the step 1,3-cyclohexadiene* → cyclo[CH2CHCHCHCHCH]* + H* on Ru(0001) bearing a precoverage of 2.9 PF3 per nm² (1.02 nm² cell, chd: 1,3-cyclohexadiene) was studied in r2SCAN+rVV10//rev-vdW-DF2 (remark: the same calculation in rev-vdW-DF2 missed its lab check on clean surfaces' barriers), where its Ea from the adsorbed reactant equals 0.06 eV and its transition-state energy relative to that on the clean surface, both referenced to the gas phase equals 0.11 eV.
the loss of one H atom from adsorbed CH3CHO to the Al/Ru-terminated RuAl(110) surface, leaving CH3CO* and H* was studied in r2SCAN+rVV10//rev-vdW-DF2 (remark: the same calculation in rev-vdW-DF2 missed its lab check; the slab's lower magnetic state isn't used), where its Ea from the adsorbed reactant equals 0.00 eV and its transition-state energy referenced to the vapour-phase reactant equals -1.81 eV.
the reaction Ir(C2H4)2(Cp)* → Ir(C2H4)(Cp)* + C2H4* on Ir(211) precovered with 1.6 (Cp) per nm² (simulation cell of 1.82 nm² in the surface plane) was studied in rev-vdW-DF2 (remark: this method missed its lab check on clean surfaces' barriers; an adsorbate's ring lies on the surface, and has nearly left its metal), where its Ea from the adsorbed reactant equals 0.43 eV.
Within rev-vdW-DF2, CH3NCH* dissociation into CH3N* and CH* on the Co/Si-terminated CoSi2(110) surface (remark: this method missed its lab check) is found to have an Ea from the adsorbed reactant of 1.00 eV.
Within RPBE//rev-vdW-DF2, the dissociation of SiCl3* into SiCl2* and Cl* on the Si-terminated HfSi(210) surface (lattice parameters b < c < a) is found to have an Ea from the adsorbed reactant of 0.07 eV.
the surface reaction CH3I_ads → CH3_ads + I_ads on C54-type TiSi2(131) terminated by both Si and Ti atoms (axis convention a < b < c) was studied in r2SCAN+rVV10//rev-vdW-DF2 (remark: the same calculation in rev-vdW-DF2 missed its lab check), where its Ea from the adsorbed reactant equals 0.45 eV and its transition-state energy referenced to the vapour-phase reactant equals -0.69 eV.
the reaction CH3CH2I* → CH3CHI* + H* on Mo(110) precovered with 4.5 N(CH3)2 per nm² (1.12 nm² cell) was studied in RPBE//rev-vdW-DF2 (remark: the program warned about an electronic state; the layer rearranges into a higher form than its reference, and a lower one may exist; a reactant or product has no intact minimum; further bonds break past the saddle; the reactant is unbound in this method, so this means little), where its Ea from the adsorbed reactant equals 2.58 eV.
the reaction Rh(acac)(cod)* → Rh(cyclo[CCH2CH2CHCHCH2CH2CH])(acac)* + H* on Rh(211) precovered with 11.2 B per nm² (1.78 nm² cell, acac: acetylacetonate, cod: 1,5-cyclooctadiene) was studied in RPBE//rev-vdW-DF2 (remark: the surface itself rearranges; the reactant is unbound in this method, so this means little), where its Ea from the adsorbed reactant equals 1.04 eV.
the reaction Si3H8* → SiH3SiH2SiH2* + H* on Ni/Si-terminated NiSi(111) precovered with 1.9 acac per nm² (1.54 nm² cell, acac: acetylacetonate) was studied in r2SCAN+rVV10//rev-vdW-DF2 (remark: the same calculation in rev-vdW-DF2 missed its lab check on clean surfaces' barriers; an adsorbed state may be short-lived), where its Ea from the adsorbed reactant equals 0.31 eV.
the surface reaction Si2Cl6* → SiCl2SiCl3* + Cl* over IrSi(011), Si-terminated, axes b < a < c, with a preadsorbed F density of 5.1 per nm² (simulation cell of 1.57 nm² in the surface plane) was studied in rev-vdW-DF2 (remark: this method missed its lab check on clean surfaces' barriers; the saddle has no imaginary mode on a rigid slab), where its Ea from the adsorbed reactant equals 1.40 eV and its transition-state energy referenced to the vapour-phase reactant equals 0.86 eV.
Within r2SCAN+rVV10//rev-vdW-DF2, the reaction Al(dmap)(CH3)* → Al(dmap)* + CH3* on Al/Cu-terminated θ-CuAl2(101) (dmap: 1-dimethylamino-2-propoxide) (remark: the same calculation in rev-vdW-DF2 missed its lab check) is found to have an Ea from the adsorbed reactant of 1.08 eV.
Within rev-vdW-DF2, the dissociation of adsorbed CpH into adsorbed Cp and H on the Al-terminated Ni2Al3(10-11) surface (remark: this method missed its lab check) is found to have an Ea from the adsorbed reactant of 0.77 eV and a transition-state energy referenced to the vapour-phase reactant of -1.22 eV.
Within r2SCAN+rVV10//rev-vdW-DF2, the reaction Ni(CH2CHCH2)(Cp)* → Ni(cyclo[CCHCHCHCH])(CH2CHCH2)* + H* on Ni-terminated δ-Ni2Si(100) (axes b < a < c) precovered with 5.7 CH3 per nm² (simulation cell of 1.05 nm² in the surface plane) (remark: the same calculation in rev-vdW-DF2 missed its lab check on clean surfaces' barriers; the layer rearranges into a higher form than its reference, and a lower one may exist; the barrier may be too low, as DFT didn't follow the whole path) is found to have an Ea from the adsorbed reactant of 0.58 eV.
the reaction Ni(iPr-dad)2* → Ni(CH3CH(CH3)NCHCHNC(CH3)CH3)(iPr-dad)* + H* on Al/Ni-terminated NiAl(110) precovered with 7.3 CH3 per nm² (1.64 nm² cell, iPr-dad: 1,4-diisopropyl-1,4-diazabutadiene) was studied in rev-vdW-DF2 (remark: this method missed its lab check on clean surfaces' barriers; the barrier may be too high, as the path starts above the reactants' lowest state), where its Ea from the adsorbed reactant equals 1.25 eV, its transition-state energy referenced to the vapour-phase reactant equals 0.50 eV and its transition-state energy relative to that on the clean surface, both referenced to the gas phase equals 1.04 eV.
the reaction Mo(N(CH3)2)4* → Mo(CH3NCH2)(N(CH3)2)3* + H* on Mo/Si-terminated tetragonal MoSi2(110) was studied in rev-vdW-DF2 (remark: this method missed its lab check), where its Ea from the adsorbed reactant equals 0.60 eV and its transition-state energy referenced to the vapour-phase reactant equals -3.55 eV.